We ran PBE0-D3(BJ)//ωB97X-D3(BJ) on the gas-phase dissociative electron attachment e⁻ + ZrCpCl3 → ZrCpCl2⁻ + Cl (remark: not checked against measurements; a ground state's spin is unsure) and found that its thermochemical reaction threshold ΔE(0 K) is 3.71 eV.
When the gas-phase dissociative electron attachment e⁻ + CH2=C=CH2 → CH2C≡CH + H⁻ (parent molecule: allene) is calculated with B2GP-PLYP-D3(BJ)//ωB97X-D3(BJ) (remark: not checked against measurements), the thermochemical reaction threshold ΔE(0 K) is 3.26 eV.
When the gas-phase dissociative electron attachment e⁻ + SiH3(dmae) → SiH3⁻ + dmae (dmae: 2-dimethylaminoethoxo) is calculated with CCSD(T)//ωB97X-D3(BJ) (remark: not checked against measurements), the thermochemical reaction threshold ΔE(0 K) is 3.42 eV.
When the gas-phase dissociative ionization e⁻ + InCl2(NSi2H6) → InCl(NSi2H6)⁺ + Cl + 2 e⁻ is calculated with ωB97M-V//ωB97X-D3(BJ) (remark: not checked against measurements), the thermochemical reaction threshold ΔE(0 K) is 11.20 eV.
When the gas-phase dissociative electron attachment e⁻ + dmap → (CH3)2NCH2CHCH3 + O⁻ (parent molecule: 1-dimethylamino-2-propoxyl radical) is calculated with r2SCAN-D4//ωB97X-D3(BJ) (remark: not checked against measurements), the thermochemical reaction threshold ΔE(0 K) is 2.73 eV.
When dissociative electron attachment to gas-phase WCl(NH2) yielding W(NH2)⁻ + Cl is calculated with ωB97M-V//ωB97X-D3(BJ) (remark: not checked against measurements; a ground state's spin is unsure), the thermochemical reaction threshold ΔE(0 K) is 3.99 eV.
When the gas-phase dissociative ionization e⁻ + Sb(OH)2 → Sb(OH)⁺ + OH + 2 e⁻ is calculated with ωB97M-V//ωB97X-D3(BJ) (remark: not checked against measurements), the thermochemical reaction threshold ΔE(0 K) is 11.33 eV.
We ran PBE0-D3(BJ)//ωB97X-D3(BJ) on the gas-phase reaction e + CoI(CO)2 → Co(CO)2 + I⁺ + 2e (remark: not checked against measurements; the double hybrid and the other functionals disagree; includes a large, rough spin-orbit shift) and found that its thermochemical reaction threshold ΔE(0 K) is 13.18 eV.
We ran PBE0-D3(BJ)//ωB97X-D3(BJ) on Cl⁻ formation from gaseous RuCl2(CO) by electron-induced ion-pair dissociation, leaving RuCl(CO)⁺ (remark: not checked against measurements) and found that its thermochemical reaction threshold ΔE(0 K) is 8.46 eV.
We ran ωB97M-V//ωB97X-D3(BJ) on the gas-phase dissociative electron attachment e⁻ + MoO2Cl2(NHMe2) → MoO2Cl(NHMe2)⁻ + Cl (remark: not checked against measurements; far from the other functionals) and found that its thermochemical reaction threshold ΔE(0 K) is 1.89 eV.
We ran PBE0-D3(BJ)//ωB97X-D3(BJ) on the gas-phase dissociative electron attachment e⁻ + Si2H5Cl → SiH2ClSiH2 + H⁻ (parent molecule: chlorodisilane) (remark: not checked against measurements) and found that its thermochemical reaction threshold ΔE(0 K) is 2.98 eV.
We ran PBE0-D3(BJ)//ωB97X-D3(BJ) on the gas-phase dissociative electron attachment e⁻ + PbH2 → PbH + H⁻ (remark: not checked against measurements) and found that its thermochemical reaction threshold ΔE(0 K) is 1.51 eV.
We ran PBE0-D3(BJ)//ωB97X-D3(BJ) on the gas-phase dissociative electron attachment e⁻ + W(SiMe3)F5 → W(SiMe3)F4⁻ + F (remark: not checked against measurements) and found that its thermochemical reaction threshold ΔE(0 K) is 2.07 eV.
We ran CCSD(T)//ωB97X-D3(BJ) on the gas-phase DEA channel SiH2(SH) + e⁻ → SiH2⁻ + SH (remark: not checked against measurements) and found that its thermochemical reaction threshold ΔE(0 K) is 1.73 eV.
When the gas-phase ion-pair formation e⁻ + SiCl2(SMe) → SiCl2⁺ + SMe⁻ + e⁻ is calculated with r2SCAN-D4//ωB97X-D3(BJ) (remark: not checked against measurements), the thermochemical reaction threshold ΔE(0 K) is 9.77 eV.
We ran PBE0-D3(BJ)//ωB97X-D3(BJ) on the gas-phase dissociative ionization e⁻ + SiH2Ph → SiHPh⁺ + H + 2 e⁻ (remark: not checked against measurements) and found that its thermochemical reaction threshold ΔE(0 K) is 10.56 eV.